## TbErGeBr<sub>2</sub> in #156
r2SCAN+rVV10 results
shortest Er–Ge bond length: 2.83 Å
shortest Tb–Ge bond length: 2.85 Å
shortest Er–Br bond length: 2.92 Å
shortest Tb–Br bond length: 2.95 Å